{"formula": "C adatom on Al/Co-terminated CoAl(110) with 6.6 CO per nm² preadsorbed", "case": "lateral cell area: 0.91 nm²", "xc": "rev-vdW-DF2", "remark": "the layer rearranges into a higher form than its reference, and a lower one may exist", "d(C_ads–Co_surf), shortest [Å]": 1.74, "d(C_ads–Al_surf), shortest [Å]": 2.05}